Simulation summary

Within HSE06+SOC, holes in dolomite-type barium titanium borate in #148 is found to have a Seebeck coefficient at 600 K and a carrier concentration of 1e+18 cm⁻³ of 720 uV/K, a Seebeck coefficient at 600 K and a carrier concentration of 1e+19 cm⁻³ of 522 uV/K, a Seebeck coefficient at 600 K and a carrier concentration of 1e+20 cm⁻³ of 325 uV/K and a Seebeck coefficient at 600 K and a carrier concentration of 1e+21 cm⁻³ of 139 uV/K.
Conduction electrons in stannite copper cadmium germanium sulfide was studied in HSE06+SOC, where its Seebeck coefficient at 600 K and a carrier concentration of 1e+18 cm⁻³ equals -368 uV/K, its Seebeck coefficient at 600 K and a carrier concentration of 1e+19 cm⁻³ equals -184 uV/K and its Seebeck coefficient at 600 K and a carrier concentration of 1e+20 cm⁻³ equals -64 uV/K.
Within HSE06, conduction electrons in DyNiSb in #216 is found to have a Seebeck coefficient at 600 K and a carrier concentration of 1e+18 cm⁻³ of -99 uV/K, a Seebeck coefficient at 600 K and a carrier concentration of 1e+19 cm⁻³ of -432 uV/K, a Seebeck coefficient at 600 K and a carrier concentration of 1e+20 cm⁻³ of -264 uV/K and a Seebeck coefficient at 600 K and a carrier concentration of 1e+21 cm⁻³ of -91 uV/K.
Within HSE06+SOC, conduction electrons in ordered Hf0.5Ti0.5O2 in #18 is found to have a Seebeck coefficient at 600 K and a carrier concentration of 1e+18 cm⁻³ of -816 uV/K, a Seebeck coefficient at 600 K and a carrier concentration of 1e+19 cm⁻³ of -618 uV/K, a Seebeck coefficient at 600 K and a carrier concentration of 1e+20 cm⁻³ of -420 uV/K and a Seebeck coefficient at 600 K and a carrier concentration of 1e+21 cm⁻³ of -225 uV/K.